DFT results

| crystal | symmetry | system | functional | remark | ΔHf [eV atom⁻¹] | expt. |
|---|---|---|---|---|---|---|
| NiCdTe2 | Cm, monoclinic | - | PET-OMat-S (machine-learned potential) | - | -0.1 | - |
| 2H-SiC | - | - | PW91 | doubtful: it includes the strain energy of another functional's geometry | -0.3 | SiC (phase not stated): formation enthalpy -65.3 kJ/mol (298 K) |
| CdBeSeTe | Amm2, orthorhombic | - | SevenNet-l3i5 (machine-learned potential) | - | -0.2 | - |
| B2Al5P2As5 | R3m, rhombohedral | - | PBE+D3 | - | -0.3 | - |
| Zr3HfN4 | Pm-3m, cubic | - | DFT (PBE) | doubtful: it includes the strain energy of another functional's geometry | -1.7 | - |
| Sn3CrRb2O9 | P63/mmc, hexagonal | - | PBE+U | - | -1.9 | - |
| SnGe7 | P3m1, trigonal | - | DFT (PBE) | - | 0.0 | - |
| Li4SrP2 | R-3m | - | DFT-LDA | - | -0.9 | - |
| Mg2CdZn5O8 | Cm | - | LAK | doubtful: it includes the strain energy of another functional's geometry | -2.0 | - |
| NaSbF4 | R-3m, rhombohedral | - | r2SCAN meta-GGA | - | -2.6 | - |
| Ga3B3N5As | P3m1, trigonal | - | PET-OMat-S (machine-learned potential) | doubtful: it includes the strain energy of another functional's geometry | -0.4 | - |
| TiC | P63/mmc, hexagonal | - | DFT (PBE) | - | -0.7 | TiC (Fm-3m): formation enthalpy -44.1 kcal/mol (298 K) |
| B2 PdZn | Pm-3m, cubic | - | DFT-LDA | - | -0.6 | - |
| SnAuScLi | F-43m, cubic | - | PET-OMat-S (machine-learned potential) | - | -0.5 | - |
| In2Al2As2SbP | P1 | P1 order with 56% unlike pairs | DFT (PBE) | - | -0.3 | - |
| HfTaNb2N4 | P3m1 | - | PET-MAD-S 1.6 (machine-learned potential) | - | -1.5 | - |
| ScInZn3O6 | R3m, rhombohedral | - | DFT-LDA | doubtful: it includes the strain energy of another functional's geometry | -2.1 | - |
| TiNbS4 | R-3m | - | DFT (PBEsol) | - | -0.9 | - |
| AlIn2As3 | P3m1, trigonal | - | MACE-MPA-0 (machine-learned potential) | - | -0.3 | - |
| MoWSe6 | P4/mmm, tetragonal | - | revTPSS | doubtful: it includes the strain energy of another functional's geometry | 0.2 | - |
| B4N3P | Cm | - | DFT (PBE) | - | -0.6 | - |
| PtCoRuSi6 | I4mm, tetragonal | - | r2SCAN meta-GGA | doubtful: it includes the strain energy of another functional's geometry | -0.4 | - |
| Ga8Cd3 | Immm, orthorhombic | - | DFT (PBEsol) | doubtful: it relaxed to a cell whose proportions differ from the given one's by over 8% | 0.1 | - |
| Pt4MgNa | P-6, hexagonal | - | DFT (PBEsol) | - | -0.3 | - |